Calculated properties

We ran HSE06 hybrid DFT on the Bᵢ defect in monoclinic HfO₂ in P2₁/c (net spin 1 μB at charge +2 and 0 μB at charge +1, in a metastable form at charge +2) (remark: one charge is never the lowest (negative U); the host also self-traps holes; such energies were too low in their lab check) and found that its vertical emission energy if radiative (hole capture at charge +1) is 1.57 eV and its vertical photoionization energy (hole release from charge +2) is 4.41 eV.
When N on Si's site next to a vacancy of Si in diamond cubic Si in Fd-3m (net spin 1 μB at charge 0 and 0 μB at charge -1) is calculated with DD-r²SCAN (remark: the spin is unsure; a lower electronic state was found; such values missed their lab check), the vertical emission energy if radiative (electron capture at charge 0) is 0.07 eV, the vertical photoionization energy (electron release from charge -1) is 0.62 eV, the vertical emission energy if radiative (hole capture at charge -1) is 0.53 eV and the vertical photoionization energy (hole release from charge 0) is 1.08 eV.
When Sc on Si's site in 4H-SiC in P63mc (on the quasi-cubic site of Si, net spin 1 μB at charge 0 and 0 μB at charge -1) is calculated with DD-r²SCAN (remark: such values missed their lab check), the vertical emission energy if radiative (electron capture at charge 0) is 2.40 eV, the vertical photoionization energy (electron release from charge -1) is 3.24 eV, the vertical emission energy if radiative (hole capture at charge -1) is 0.26 eV and the vertical photoionization energy (hole release from charge 0) is 1.10 eV.
When the Rh_Si defect in β-Si₃N₄ in P6₃/m (net spin 2 μB at charge -1 and 3 μB at charge -2) is calculated with HSE06 hybrid DFT (remark: such energies were too low in their lab check), the vertical emission energy if radiative (electron capture at charge -1) is 1.58 eV, the vertical photoionization energy (electron release from charge -2) is 3.24 eV, the vertical emission energy if radiative (hole capture at charge -2) is 2.53 eV and the vertical photoionization energy (hole release from charge -1) is 4.19 eV.
We ran HISS on Ge on N's site in wurtzite GaN in P63mc (net spin 1 μB at charge +4 and 2 μB at charge +3, in a metastable form at charge +4) (remark: it has rearranged away from the named sites; one charge is never the lowest (negative U); the same atoms are lower as another defect; the spin is unsure; a lower electronic state was found; such values missed their lab check) and found that its vertical emission energy if radiative (electron capture at charge +4) is 1.34 eV and its vertical photoionization energy (hole release from charge +4) is 2.72 eV.